Simulation summary

## Zr5Al3 in I4/mcm
rev-vdW-DF2 results
volume: 20 Å³ per atom